We ran PBEsol on BaSrPt2Sn6 [Amm2] and found that its calculated bandgap is 0.00 eV.
We ran HSE06 on K2AsOF5 [I4mm] and found that its D_calc is 3.029 g/cm^3, its average distance from each atom to its closest neighbor is 2.012 Å, its unit cell dimension a is 5.698 Å, its c-axis length is 8.920 Å and its mean interatomic distance between potassium and its 12 nearest neighbouring atoms is 2.974 Å.
We ran r2SCAN+SOC on a neutral arsenic-on-indium antisite defect (site 1 of 4) in ordered InAs0.875Sb0.125 [R3] (32-site supercell, all Δμ = 0 relative to the elemental phases) (remark: doubtful: it includes the strain energy of another functional's geometry) and found that its formation enthalpy is 1.30 eV.
We ran PBE0 on BaRuSbO6 [P312] and found that its calculated largest energy gap near the Fermi level is 2.683 eV, its calculated ε(lowest unoccupied) − ε(highest occupied) is 2.683 eV and its highest spin magnetic moment among all atomic sites is 2.147 μ_B.
When the (110) face of Ta4Rh5In [P4/mmm] (6.1 Å thick) is calculated with r2SCAN+rVV10+SOC (remark: doubtful: it includes the strain energy of another functional's geometry), the surface energy γ is 2.73 J/m^2.
We ran PBEsol on tin substituting for phosphorus (site 4 of 5) in In4Al2NP5 [Pm] (on 1 of 10 sublattice sites) (remark: doubtful: the moment doesn't fit the electron count, so bands are partly filled on this k-mesh) and found that its total magnetization of the cell is 0.555 μ_B and its highest spin magnetic moment among all atomic sites is 0.095 μ_B.
We ran r2SCAN+D3(BJ) on cadmium substituting for gallium in Ga2Ti2O7 [P21/c] (on 1 of 8 sublattice sites) (remark: doubtful: it includes the strain energy of another functional's geometry) and found that its energy of substitution is 3.66 eV.
We ran PBEsol on a neutral sulfur-on-antimony antisite defect (site 2 of 2) in a sheet of Sb2S3 (cell size N_atoms = 30) and found that its vertical distance between the top and bottom atoms is 3.015 Å, its mean outward relaxation of the nearest neighbours around the defect is -0.042 Å and its displacement d_max of the most displaced host atom is 0.326 Å.
We ran HSE06+D3(BJ) on a neutral Te vacancy in ZrPtSe2Te2 [P-3m1] (24-atom cell, from the pure elements) (remark: doubtful: it includes the strain energy of another functional's geometry) and found that its formation enthalpy is 2.29 eV.
We ran HSE06 on the (100) face of LaAuAgGe2 [I-4m2] (6.5 Å thick) and found that its vacuum work function is 3.88 eV.
We ran PBEsol on ordered GaP0.4Sb0.6 [Imm2] and found that its bulk modulus B is 62 GPa.
We ran PET-OMat-S+D3(BJ) (machine-learned potential) on VTe2H [R3m] (remark: without LO-TO splitting) and found that its highest-frequency Γ mode without LO–TO splitting is 844 cm^-1.
When Cr2Fe5 [I4/mmm] is calculated with PBEsol, the average volume per atom is 10.9 Å³ per atom.
We ran rev-vdW-DF2 on Al substituting for Hg in Cd2HgTe3 [Cc] (1 in 6) (remark: doubtful: it includes the strain energy of another functional's geometry) and found that its energy of substitution is -0.36 eV.
We ran PBEsol on the (010) surface of TlFeBr3 [Pnma] (7.6 Å film) and found that its magnetic moment per atom is 0.80 μ_B/atom.
When a neutral Cu vacancy in TiRhCuAl [F-43m] (32-atom cell) is calculated with LDA, the electronic density of states near the Fermi level (within about 0.4 eV) is 0.742 states/eV per atom.